At the HSE06 level, stage-1 KC8 (r2SCAN-relaxed structure, a < b < c) shows a product ρλ of resistivity and mean free path (constant mean free path, along a) of 14.1 ×10⁻¹⁶ Ω m², a product ρλ of resistivity and mean free path (constant mean free path, along b) of 14.0 ×10⁻¹⁶ Ω m², a product ρλ of resistivity and mean free path (constant mean free path, along c) of 209 ×10⁻¹⁶ Ω m² and a product ρλ of resistivity and mean free path (constant mean free path, from the conductivity's mean over directions) of 20.4 ×10⁻¹⁶ Ω m².
According to r²SCAN, Ta on Zr's site in HfZrO4 (Cmmm) has a distance from the Ta atom to its nearest neighbour, O (charge 0) of 2.03 Å and a displacement of the Ta atom from the lattice site (charge 0) of 0.00 Å.
According to RPBE//rev-vdW-DF2, the dissociation step *CH2NC → *CH2 + *CN on the (110) facet of W has an activation barrier from the adsorbed reactant of 0.60 eV.
According to r2SCAN+rVV10, HF/MgO(100) (5.7 molecules nm⁻² adsorbed on the clean surface) (A = 1.41 nm² per surface cell) (remark: a rebuilt layer, which a real surface needn't reach) has a number of broken back bonds in the cell of 22.
At the harmonic transition-state theory on RPBE//rev-vdW-DF2 level, the dissociation step *Zn(C2H5)2Cl → *Zn(C2H5)Cl + *C2H5 on the (0001) facet of Ru (remark: a reactant or product has no intact minimum; further bonds break past the saddle) shows a log10 of the forward rate constant in s⁻¹ (200 °C) of 13.0, a log10 of the forward rate constant in s⁻¹ (300 °C) of 13.1 and a log10 of the forward rate constant in s⁻¹ (400 °C) of 13.1.
At the r2SCAN+rVV10 level, one Ir atom on free-standing pristine monolayer h-BN, at 4% biaxial tension (at the transition state for passing through) shows a deformation energy of the sheet of 10.16 eV.
At the PBEsol level, the band of the Si-O stretch of O bonded to Hf and Si (mixed with the Hf-O stretch of O bonded to Hf and Si; one mode per cell) at the reacting site before the step Hf-O-H* + HfCl4 → Hf-O-HfCl3* + HCl (earlier: HfCl4 binds at O-H and loses Cl as HCl, then H2O replaces the grafted group's Cl with OH, releasing HCl (three times)) on α-cristobalite SiO2(101) slab bearing 4.9 single silanols (≡Si-OH) per square nanometer of surface (A_cell = 1.6 nm²) (remark: not checked against measurements) shows an infrared intensity (per cell, field normal to the surface) of 220 km/mol.
At the r2SCAN ΔSCF on r2SCAN+rVV10 geometries level, a surface Ru atom (bonded to 6 Al and 4 Ru, and to Cl of the adsorbate; level with the adsorbate-free surface's top heavy atom; one of 4 alike) beside reacted PCl3 (split into P (on Al and Ru) and 3 × Cl (on Al and Ru)) on bare RuAl(110) (coverage 1.00 per nm²) (remark: its lab check passed, but had no case like this; its calibration, in a metal, may not carry over; other products may be lower) shows a core-level Ru 3d5/2 binding energy (from the Fermi level, calibrated to one measured line) of 278.66 eV.
At the optB88-vdW//r2SCAN+rVV10 level, an inhibitor layer of trimethoxy(propyl)silane (bound by Si(nPr)(OMe)3 + H* → SiC5H13O2* + CH4O) on native oxide of tungsten, modeled as amorphous WO3 with 4.1 OH per nm² (slab cell with a surface area of 1.46 nm²) (remark: r2SCAN+rVV10 missed its lab check on layers' densities and losses; one patch of a glass that a learned potential made) shows a saturation coverage (until sites run out or further molecules gain over 1.0 eV less than the first) of 2.0 molecules per nm².
At the transition-state theory on RPBE//r2SCAN+rVV10 level, the etch step (*Si)GeH2F + HCl(g) → *SiH + GeH2ClF(g) (HCl breaking the last Ge-Si back bond) on Si(111) with a monolayer of H (one on each outermost Si atom) (1.15 nm² slab model) (remark: r2SCAN+rVV10 missed its lab check on barriers) shows a log10 of the rate of crossing the barrier in s⁻¹ (from the gas at 1 Torr, per free site, 25 °C) of -26.2, a log10 of the rate of crossing the barrier in s⁻¹ (from the gas at 1 Torr, per free site, 250 °C) of -14.0 and a log10 of the rate of crossing the barrier in s⁻¹ (from the gas at 1 Torr, per free site, 600 °C) of -7.4.
According to PBEsol, graphitic-like hexagonal AlN (planarity enforced) with all-La cation columns along c making up 8.33% of the cation sites (Al44La4N48 cell at its equilibrium lattice parameters) (remark: not checked against measurements) has a lattice constant a of 3.429 Å and a lattice constant c of 4.158 Å.
According to r²SCAN, hexagonal SiC (#186) (4H phase, stretched in the [0001] direction, transverse and shear stresses relaxed) has a transverse strain (along [2-1-10], at 1% tensile strain) of -0.1 %, a transverse strain (along [2-1-10], at 2.5% tensile strain) of -0.2 %, a transverse strain (along [2-1-10], at 5% tensile strain) of -0.3 %, a transverse strain (along [2-1-10], at 7.5% tensile strain) of -0.4 %, a transverse strain (along [2-1-10], at 10% tensile strain) of -0.4 % and a transverse strain (along [2-1-10], at 12.5% tensile strain) of -0.4 %.
According to PBEsol + transition-state theory with r2SCAN vibrations, iridium-on-silicon-site plus silicon monovacancy pair in orthorhombic IrSi (#62) (remark: the same calculation in r2SCAN missed its lab check on diffusion in compounds; the perfect crystal would probably distort at 0 K; a lower path may exist; the crystal distorts easily, so it may depend on the cell) has a log10 of the defect's own diffusion coefficient in cm²/s at 300 °C (along c) of -16.4.
According to PBEsol, rutile TiO2 with 1 Hf for Ti in 8 formula units ((110) film clamped to the lattice of MoO2, space group Cm, the ideal rutile cell's axes a ≤ b, single domain at 0 K and fixed strain) (remark: the same calculation in r2SCAN+rVV10 missed its lab check; for one orientation of the dopants; the cell is polar, so this may be a frozen ferroelectric's response; undoped rutile TiO2 comes out much too soft) has a permittivity between fields of ±1 MV/cm (normal to the film) of 86.3, a polarization induced by 1 MV/cm (normal to the film) of 7.56 μC/cm² and an energy density stored at 1 MV/cm (normal to the film) of 3.68 J/cm³.
According to ωB97X-D3(BJ), gaseous BClI2⁻ (doublet, anion of: chlorodiiodoborane) has a Hirshfeld charge on the B atom of -0.17 e, a Hirshfeld charge on the Cl atom of -0.24 e, a Hirshfeld charge on each I atom of -0.29 e, a Hirshfeld spin population on the B atom of 0.64, a Hirshfeld spin population on the Cl atom of 0.11 and a Hirshfeld spin population on each I atom of 0.13.
According to HSE06+D3(BJ), an interstitial H defect in the near-interface region of an amorphous HfO2/monolayer WSe2 stack (0.4 Å into the monolayer WSe2 from interface 1, bonded to 1 O at charge +1, bonded to 1 Hf at charge -1) (remark: one site in one model; this method missed its lab check) has an isotropic W-183 hyperfine coupling of the atom with the most spin (charge state 0) of 44.8 MHz.